crystal; case; method; remark; migration barrier along [010] [eV]; lowest-direction migration energy relative to bulk [eV]; migration barrier in the easiest direction minus the bulk's, plus the segregation energy [eV]
V_O migration along the (-101) twin boundary of monoclinic HfO2; charge state 0; r2SCAN; "this method missed its lab check; not relaxed in its magnetic state"; 2.12; -0.15; -0.32